Computed values

We ran HSE06 on the (110) surface of Ga2GeBi [I-42d] (10.6 Å film) and found that its density of states within about 0.2 eV of the Fermi energy is 0.306 states/eV per atom.

When Ti2MoPd(110) [No. 225] (4.4 Å film) is calculated with r2SCAN+SOC, the density of states within about 0.2 eV of the Fermi energy is 0.731 states/eV per atom.

We ran vdW-DF-cx on rocksalt indium monoselenide(001) [No. 225] (8.7 Å film) and found that its density of states within about 0.2 eV of the Fermi energy is 0.411 states/eV per atom.

When a 2D slab of MoVS3Se [No. 6] (2 layers) is calculated with LDA, the density of states within about 0.2 eV of the Fermi energy is 0.595 states/eV per atom.

We ran LDA on the (11-20) surface of LaGa2Si2 [P-3m1] (12.8 Å film) and found that its density of states within about 0.2 eV of the Fermi energy is 0.470 states/eV per atom.

When TaPt2(110) [No. 139] (4.8 Å film) is calculated with r2SCAN+SOC, the density of states within about 0.2 eV of the Fermi energy is 0.661 states/eV per atom.

When Nb6WPt(100) [No. 139] (11.4 Å film) is calculated with LDA, the density of states within about 0.2 eV of the Fermi energy is 1.012 states/eV per atom.

We ran HSE06 on UPb2(100) [No. 65] (6.7 Å film) and found that its density of states within about 0.2 eV of the Fermi energy is 0.421 states/eV per atom and its near-E_F spin polarization is -0.96 %.

We ran r2SCAN+D3(BJ) on Mg5Zn(11-20) [No. 187] (9.4 Å film) (remark: doubtful) and found that its density of states within about 0.2 eV of the Fermi energy is 0.404 states/eV per atom.

When plutonium monosilicide [No. 62] is calculated with GAM, the density of states within about 0.2 eV of the Fermi energy is 2.811 states/eV per atom, the near-E_F spin polarization is 95.00 % and the maximum site-projected spin moment is 5.501 μ_B.

When a (001)-cut slab of Ag8Zn2Ga (about 12 Å thick (on the ordered crystal's own axes), with Mg for the outermost Ag) is calculated with LDA, the density of states within about 0.2 eV of the Fermi energy is 0.300 states/eV per atom.

We ran HISS on Zr2TaGe6(001) [No. 21] (6.9 Å film) and found that its density of states within about 0.2 eV of the Fermi energy is 0.500 states/eV per atom.

We ran r2SCAN on titanium digermanide(0001) [No. 180] (11.3 Å film) and found that its density of states within about 0.2 eV of the Fermi energy is 0.552 states/eV per atom.

We ran HSE06 on HfTa5Mo4(101) [No. 123] (9.5 Å film) and found that its density of states within about 0.2 eV of the Fermi energy is 0.758 states/eV per atom.

When Sc4ZrAg5(110) [No. 123] (7.1 Å film) is calculated with HSE06, the density of states within about 0.2 eV of the Fermi energy is 0.864 states/eV per atom.

When Y2NiSi2(010) [No. 12] (8.3 Å film) is calculated with PBEsol, the density of states within about 0.2 eV of the Fermi energy is 0.869 states/eV per atom.